Compound  Space group  System  Theory  Volume [Å³ per atom]
SrMg3  P63/mmc  +0.75% biaxial strain in the (0001) plane  MACE-MPA-0 (machine-learned potential)  30